Computed values

## model 2 of the a-HfO2/a-SiO2 interface with a nearby oxygen vacancy, 1.2 Å into the amorphous SiO2 from interface 1, total charge 0, reaction: Si-Si + H2 → Si-H + H-Si
RPBE + transition-state theory with a kT/h prefactor results
remark: one path at one site in one model; an end point may not be fully relaxed; may include a change elsewhere in the stack; the products have a lower arrangement; not checked against measurements
log10 of the zero-point-corrected reverse rate per second (at 125 °C): -8.1
log10 of the zero-point-corrected reverse rate per second (at 400 °C): 0.7

## the product complex of the gas-phase ligand exchange RhCl3 + Ga(CH3)3 → Rh(CH3)Cl2 + Ga(CH3)2Cl, singlet
ωB97X-D3(BJ) results
Rh-Ga distance (additional bond between the two reactants): 2.49 Å
Rh-Ga Mayer bond order (additional bond between the two reactants): 0.32
Rh-C distance (additional bond between the two reactants): 2.04 Å
Rh-C Mayer bond order (additional bond between the two reactants): 1.01
Cl-Ga distance (additional bond between the two reactants): 2.24 Å
Cl-Ga Mayer bond order (additional bond between the two reactants): 0.69

## W_5/SiO2(101) (α-cristobalite, 2.4 OSiMe3 nm⁻², 2.4 OH nm⁻²), lowest-energy structure found, unreacted with the surface
rev-vdW-DF2 results
remark: the same calculation in r2SCAN+rVV10 missed its lab check; may include a change of the surface itself; an atom lies within the surface; rests on an intact structure that is metastable against reacting with the surface; a lower structure may have been missed
binding energy per atom against isolated adatoms (positive if bound): 4.48 eV
energy to detach one atom as an isolated adatom: 6.17 eV
energy per atom relative to the bulk metal: 3.77 eV
binding energy per atom against free atoms (positive if bound): 4.97 eV
energy to split into adsorbed clusters of 3 and 2 atoms: 6.29 eV

## clean Si(001)-2×1, band of the symmetric Ge-H stretch of GeH2 bonded to Ge (one mode per cell) at the reacting site after the step Ge2H6(g) → Ge2H5* + H* (at neighbouring atoms of two dimers in one row (bare Si and bare Ge)), 2.4 nm² cell
PBEsol results
remark: not checked against measurements; the product may have lower forms
infrared intensity (per cell, field normal to the surface): 16 km/mol

## a-HfO2 with F coverage of 6.7 nm⁻², C atom (bonded to 3 H and Ga, and to Hf of the surface) of intact adsorbed GaMe3, coverage = 0.84/nm2
r2SCAN+rVV10 results
remark: one small patch, and a learned potential made the glass; the surface is metastable, as it has a lower form
shortest bond length C-H: 1.09 Å
longest bond length C-H: 1.10 Å
bond length C-Ga: 2.04 Å
bond length C-Hf (to the surface): 2.73 Å
height above the adsorbate-free surface's top heavy atom: -1.2 Å

## clean NiSi(010) surface (indexed in Pnma with b as the shortest axis), C atom (bonded to H, 2 C and Co; one of 5 alike) of intact adsorbed CoCp2, coverage = 0.89/nm2
r2SCAN ΔSCF on r2SCAN+rVV10 geometries results
remark: its lab check passed, but had no case like this; the thin slab distorts; the surface is metastable, as it has a lower form; partly dissociated, with a bond stretched by over 18%; a bond of the surface opens
core-level C 1s binding energy (from the Fermi level, calibrated to one measured line): 284.65 eV

## c-boron arsenide, Te(As), best-case growth conditions for incorporation, μ_Te = 0 eV and μ_As = 0 eV with the elemental standard states as zero
r2SCAN with HSE06 band edges + a hydrogenic model with r2SCAN's band mass results
remark: not checked against measurements
formation energy with Fermi level at valence band top (charge 0): 3.15 eV

## germanium, Pt(Ge), at the measured lattice, charge +1, spin 1/2, about C3v symmetry, nucleus: Ge with 4 Ge at 2.44 to 2.46 Å, 4.05 Å from the atom with the most spin, mean of 3 alike
PBEsol on HSE06 geometries results
remark: sensitive to the k-mesh
net spin on the atom (in its Voronoi cell): 0.034 electrons

## zinc oxide, vanadium substituting for Zn, net spin moment: 0 μB for charge +3, 1 μB for charge +2
r2SCAN + one-dimensional multiphonon theory with HSE06 coupling results
remark: from an extrapolated curve; other routes probably dominate; depends on where the coupling is taken; such values missed their lab check badly, and real capture can be far faster
direct multiphonon capture cross-section at 300 K (electron capture at charge +3): 2.2e-17 cm²

## adsorbed HCO → adsorbed CH + adsorbed O on θ-CuAl2(101) with Al/Cu termination
RPBE//rev-vdW-DF2 results
remark: the surface itself rearranges
activation barrier from the adsorbed reactant: 0.27 eV

## unsupported (101) thin film of I41/amd anatase TiO2 with a thickness of 6 metal-atom layers, dopants in the surface cation layer: 1 Y for Ti and 1 interstitial H in a bare 2×1 cell of 39 Å²
PBEsol on r2SCAN+rVV10 geometries results
remark: the same calculation in r2SCAN+rVV10 missed its lab check
segregation energy from the film's middle (negative if favorable): -0.610 eV per Y

## 4H-silicon carbide, Cl(C)-C(Si) associate, 4H polytype, charge 0, spin 1/2, on the hexagonal site of C and the quasi-cubic site of Si, about Cs symmetry, nucleus: C with 4 Si at 1.88 to 1.89 Å, 4.4 Å from the atom with the most spin
r2SCAN on HSE06 geometries results
remark: in a test radical the isotropic part was over 25% off the all-electron value
isotropic ¹³C hyperfine coupling a: 25.4 MHz
axial ¹³C hyperfine coupling b (A∥ = a + 2b): 1.38 MHz

## hexagonal La2O3 [P-3m1], Cr on La's site, net spin 2 μB at charge +1 and 3 μB at charge 0
HSE06 results
remark: from an extrapolated curve; such barriers missed their lab check, and real ones can be far lower
classical capture barrier from the configuration-coordinate curves (electron capture at charge +1): 0.09 eV

## substitutional Sc at the Mo site 4.6 Å below the Si-terminated (10-11) surface of hexagonal MoSi2
BEEF-vdW on rescaled rev-vdW-DF2 geometries results
remark: the same calculation in rev-vdW-DF2 missed its lab check on pure metals
substitution energy (Sc taken from solid Sc, Mo returned to solid Mo): 0.58 eV

## the third intermediate in the aqueous cleavage of the Si-Ge bond of Si(OH)F2-GeH3 (a cluster model of SiGe) by HF2⁻, 3 further explicit waters, etchant at 1 mol/L, associative path; at this point: with the bond broken and a new group on the center
B3LYP-D4/C-PCM results
Si-Ge distance (bond to the leaving group): 5.973 Å

## an adatom of F on the Se face on free-standing monolayer WSSe (Janus 2H)
r2SCAN+rVV10 results
remark: not checked against measurements
binding energy of the free neutral atom to the sheet (positive if bound): 1.49 eV

## the reaction MoOCl3* → MoOCl2* + Cl* on Si-terminated Mo5Si3(110)
rev-vdW-DF2 results
remark: this method missed its lab check; a bond is so stretched that an adsorbate may be little more than its pieces; the barrier may be too low, as DFT didn't follow the whole path
activation barrier from the adsorbed reactant: 0.18 eV

## V_O with added S near the a-SiO2/a-InGaZnO4 interface, depth in a-SiO2 = 5.6 Å, relative to interface 1
HSE06 results
remark: one site in one model; shallow levels aren't counted; includes a wider rearrangement of the stack
stable charge with the Fermi level at the VBM of amorphous InGaZnO4: 2 e
stable charge with the Fermi level at the CBM of amorphous InGaZnO4: 0.00 e

## O-deficient antipolar orthorhombic (Pbca) Hf0.5Zr0.5O2 with 1.56% of the O sites vacant, uncompensated, polar-phase (001) in-plane lattice, ε_∥ = +2%, this phase in its lowest-energy epitaxial orientation, single quasirandom Hf16Zr16O63 supercell
PBEsol results
remark: not checked against measurements
energy relative to the polar Pca21 film: -20.4 meV per formula unit

## theta-aluminum oxide, Si(Al)-Si(Al) associate, charge -1, spin 1/2, on the Al site with 4 O at a mean 1.77 Å and the Al site with 6 O at a mean 1.93 Å, about Cs symmetry, nucleus: Si with 3 O at 1.62 to 1.66 Å and 1 Si at 2.23 Å, part of the defect, 2.23 Å from the atom with the most spin
r2SCAN on HSE06 geometries results
remark: this charge is never the stable one
net spin on the atom (in its Voronoi cell): 0.060 electrons

## amorphous Ga-Zn-O with Ga:Zn = 1:5, Zn atom (bonded to 4 O at 1.94 to 2.08 Å), quenched structure 3, no defects
r2SCAN with semicore states results
remark: such values missed their lab check; a learned potential made the glass
quadrupole coupling C_Q of ⁶⁷Zn: -20.7 MHz

## Ni(CO)3* → Ni(CO)2* + CO* on Ni(111)
harmonic transition-state theory on r2SCAN+rVV10//rev-vdW-DF2 results
remark: the same calculation in rev-vdW-DF2 missed its lab check on barriers; no saddle was found on the path
log10 of the forward rate constant in s⁻¹ (200 °C): 11.8
log10 of the forward rate constant in s⁻¹ (300 °C): 12.0
log10 of the forward rate constant in s⁻¹ (400 °C): 12.2

## hafnium diffusion in bulk face-centered cubic rhodium
PBEsol results
remark: the same calculation in r2SCAN missed its lab check
migration barrier of the pair of substitutional Hf and a vacancy on Rh sites: 1.96 eV

## amorphous In-Zn oxide (In:Zn = 1:2), Zn atom (bonded to 4 O; 3.81 Å from the defect) at an O vacancy holding one H (charge +1; as H on metal; the missing O was bonded to 3 Zn; nearest metals Zn at 1.7 Å, Zn at 1.8 Å, Zn at 2.7 Å, Zn at 2.9 Å and Zn at 3.2 Å)
LAK on r2SCAN geometries results
remark: such values missed their lab check; a learned potential made the glass; the sign means little, as η is near 1
quadrupole coupling C_Q of ⁶⁷Zn: 15.2 MHz

## amorphous In-Ga-O with In:Ga = 1:1, O atom (bonded to 4 In; to 3 In without the defect; 2.94 Å from the defect) at interstitial H (charge -1; as H on metal; nearest metals In at 1.8 Å, In at 2.1 Å, In at 3.1 Å, Ga at 3.3 Å and Ga at 3.3 Å)
HSE06 on r2SCAN geometries results
remark: such values missed their lab check; a learned potential made the glass; usually not the lowest form at this charge; includes a lasting rearrangement of the glass
quadrupole coupling C_Q of ¹⁷O: -4.38 MHz

## β-silicon nitride, Ag(Si), charge -1, spin 1, about Cs symmetry, nucleus: Ag with 4 N at 2.02 to 2.08 Å, part of the defect and with the most spin
DD-PBE0 on HSE06 geometries results
net spin on the atom (in its Voronoi cell): 0.636 electrons

## amorphous In-Ga-Zn oxide (In:Ga:Zn = 1:2:1), mean spectrum of 8 random O atoms, defect-free, quenched sample 7, 1 eV broadening, energy scale calibrated to ZnO's measured peak
LAK with a full core hole on r2SCAN geometries results
remark: such values missed their lab check; a learned potential made the glass
onset of the O K-edge absorption (where the cross-section reaches 0.25 Mb): 532.28 eV
centroid of the O K-edge absorption (over 528 to 548 eV): 538.62 eV
peak energy of the O K-edge absorption (1st of 2 peaks): 534.3 eV
peak energy of the O K-edge absorption (2nd of 2 peaks): 537.6 eV

## ZrSiO4 [I41/amd], C on O's site
r2SCAN results
remark: the spin is unsure
unpaired electrons (charge +6): 0.0
unpaired electrons (charge +4): 0.0
unpaired electrons (charge +2): 0.0
unpaired electrons (charge +1): 1
unpaired electrons (charge 0): 2
unpaired electrons (charge -1): 1

## the reaction Mo(CH2CHCH2)Cp(CO)2* → Mo(CH2CHCH)Cp(CO)2* + H* on Mo(110) precovered with 9.1 NH per nm², 1.75 nm² cell
rev-vdW-DF2 results
remark: the layer has a lower arrangement that the search missed; the layer rearranges into a higher form than its reference, and a lower one may exist
C-H distance in the transition state (breaking bond): 1.44 Å
magnitude of the transition state's imaginary frequency (rigid slab): 1048 cm-1
net Bader charge on the adsorbate in the transition state: -2.90 e
zero-point correction to the forward barrier: -0.14 eV

## La2Si2O7 in the amorphous state, reaction La-O + H2 → La-H + H-O of one molecule with one La-O bond, at one representative 2.53 Å La–O bond, attacked La coordinated by 8 O, leaving O by 4 La at 93°, 103° and 111° to that bond
transition-state theory on r2SCAN+rVV10 results
remark: not checked against measurements; a learned potential made the glass; other bonds change too; may be several orders of magnitude too high; the search is unsure in glasses with a metal; counted from a lower form of the glass; no tunnelling or back reaction
log10 of the rate per bond in s⁻¹ (in equilibrium with the gas at 1 bar, 25 °C): -30.6

## diffusion of the interstitial O along the Σ3 (111)[1-10] symmetric tilt grain boundary in CsCl-type RhAl
r2SCAN results
remark: not checked against measurements
segregation energy from the same defect in bulk RhAl (negative if bound): -1.14 eV

## interstitial H near the interface of amorphous Al2O3 on ZnO(11-20), 2.3 Å into the ZnO from interface 1, bonded to 1 O at charge +1, bonded to 2 Zn at charge -1
TASK results
remark: one site in one model; one charge is only metastable; the same calculation in HSE06 missed its lab check
transition level above valence band of ZnO (+1/0): 4.40 eV
transition level above valence band of ZnO (+1/-1): 2.47 eV